Simulation summary

Hg4Se3Te (Cm) | DFT (PBEsol) | softest optical mode frequency at q = 0 (negative if unstable): 16.29 cm⁻¹
AlBAs2 (P-4m2) | HSE06 hybrid DFT | softest optical mode frequency at q = 0 (negative if unstable): 81.99 cm⁻¹
Ag2ZnSiO4 (Pc), +1% strain applied along the [001] axis | HSE06 hybrid DFT | softest optical mode frequency at q = 0 (negative if unstable): 45.85 cm⁻¹
Mg2Sn2P3As (C2), +2.25% biaxial strain in the (001) plane | HSE06 hybrid DFT | softest optical mode frequency at q = 0 (negative if unstable): 85.75 cm⁻¹